Simulation summary

Formula & Case & Functional & Remark & Result \\
\hline
CH2C(O)CCO adsorbed on Ir(211) precovered with 3.7 O per nm² & 1.09 nm² cell & rev-vdW-DF2 & this method missed its lab check on clean surfaces & formation energy (against CH4(g), H2O(g) and H2(g)) 5.46 eV; change in adsorption energy from the clean surface (positive if weaker) 0.99 eV \\
N_O substitutional defect near the SiO$_2$/GaN interface, polar-face model & 0.7 Å into the amorphous SiO2 from interface 1, the Ga face, (0001), of GaN against SiO2, at a site bonded to 2 Ga + 1 Si, Fermi level at the VBM of GaN, against N2 molecules and O2 molecules & r2SCAN & one site in one model; not checked against measurements & formation energy (charge +1) 4.23 eV; formation energy (charge 0) 4.34 eV; formation energy (charge -1) 5.76 eV \\
Ni(CH2CHCH2)Cp adsorbed on Ni/Si-terminated NiSi(111) precovered with 1.9 (Cp) per nm² & 1.54 nm² cell & RPBE//rev-vdW-DF2 & the same calculation in rev-vdW-DF2 missed its lab check on clean surfaces & formation energy (against Ni(CH2CHCH2)Cp(g)) -0.22 eV \\
N_ad on Rh(100) & - & RPBE//rev-vdW-DF2 & the same calculation in rev-vdW-DF2 missed its lab check & formation energy (against NH3(g) and H2(g)) 0.68 eV \\
cyclo[CH$_2$CH$_2$CH$_2$CHCHCH] adsorbed on a Si/Ti-terminated C54-TiSi$_2$(131) slab (axes a < b < c) & - & rev-vdW-DF2 & this method missed its lab check & formation energy (against CH4(g) and H2(g)) 4.40 eV \\
an O vacancy near the interface of amorphous La2O3 on amorphous SiO2 & 0.1 Å into the amorphous SiO2 from interface 2, at a site bonded to 2 La + 1 Si, Fermi level at the VBM of amorphous La2O3, against O2 molecules & HSE06 & one site in one model; not converged with the cell's size; not checked against measurements & formation energy (charge +1) 2.56 eV; formation energy (charge 0) 5.18 eV \\
CH3CH2CH2CH adsorbed on Al/Ru-terminated RuAl(110) & - & RPBE//rev-vdW-DF2 & the same calculation in rev-vdW-DF2 missed its lab check; some starts fell apart, so it may be short-lived & formation energy (against CH4(g) and H2(g)) 3.52 eV \\
CH3CHI adsorbed on Ru(0001) precovered with 9.8 CO per nm² & 1.02 nm² cell & r2SCAN+rVV10//rev-vdW-DF2 & the same calculation in rev-vdW-DF2 missed its lab check on clean surfaces; an adsorbed state may be short-lived & formation energy (against CH4(g), HI(g) and H2(g)) 1.14 eV; change in adsorption energy from the clean surface (positive if weaker) -0.78 eV \\
Me-amd adsorbed on Al-terminated Ni2Al3(10-11) & Me-amd: N,N'-dimethylacetamidinate & rev-vdW-DF2 & this method missed its lab check & formation energy (against CH4(g), NH3(g) and H2(g)) 1.85 eV \\
Ga vacancy near the interface between HfO$_2$ and GaAs(110) & 3.3 Å into the GaAs from interface 2, the lower (110) face of GaAs against HfO2, at a site bonded to 4 As, Fermi level at the VBM of GaAs, against α-Ga & HISS & one site in one model; the defect moves or rebonds away from this site; not converged with the cell's size; a hybrid's energy for a metal is a doubtful reference; not checked against measurements & formation energy (charge +3) 2.53 eV \\
substitutional zinc (Zn_Hf) near the interface in an amorphous HfO$_2$-on-InGaZn$_4$O$_7$ stack, both layers amorphous & 1.0 Å into the amorphous HfO2 from interface 2, at a site bonded to 7 O, Fermi level at the VBM of amorphous InGaZn4O7, against hcp Zn and hcp Hf & HISS & one site in one model; includes a wider rearrangement of the stack; not converged with the cell's size; a hybrid's energy for a metal is a doubtful reference; not checked against measurements & formation energy (charge +2) 5.75 eV \\
carbon interstitial (C_i) in the vicinity of the Al$_2$O$_3$–4H-SiC(0001) interface & 0.5 Å into the amorphous Al2O3 from interface 2, the C face, (000-1), of 4H-SiC against Al2O3, bonded to 1 C + 3 Si at charge +2, bonded to 2 Al + 1 C + 1 Si at charge -4, Fermi level at the VBM of 4H-SiC, against graphite & HISS & one site in one model; includes a wider rearrangement of the stack; its depth differs with its charge; not checked against measurements & formation energy (charge +2) -0.43 eV; formation energy (charge +1) 0.96 eV \\
CH2CC adsorbed on Al/Cu-terminated η2-CuAl(001) (axes b < c < a) & - & optB88-vdW//rev-vdW-DF2 & the same calculation in rev-vdW-DF2 missed its lab check & formation energy (against CH4(g) and H2(g)) 4.00 eV \\
F on O's site in amorphous In-Zn oxide (In:Zn = 1:5) & at an O site originally bonded to Zn at 1.96 Å, Zn at 1.99 Å, Zn at 2.01 Å, Zn at 2.09 Å, Fermi level at the conduction band minimum, against ½F2 and ½O2 & HSE06 (relaxed in HSE06) & a learned potential made the glass; not checked against measurements; one site in one model; includes a lasting rearrangement of the glass & formation energy (charge +1) -1.76 eV \\
V_O near the interface of an amorphous Al$_2$O$_3$ layer on bixbyite In$_2$O$_3$(001) & 4.8 Å into the bixbyite In2O3 from interface 2, at a site bonded to 4 In, Fermi level at the VBM of bixbyite In2O3, against O2 molecules & HSE06 & one site in one model; not checked against measurements & formation energy (charge 0) 3.86 eV \\
CHCHCCC* on Co/Si-terminated CoSi$_2$(110) & - & optB88-vdW//rev-vdW-DF2 & the same calculation in rev-vdW-DF2 missed its lab check & formation energy (against CH4(g) and H2(g)) 6.26 eV \\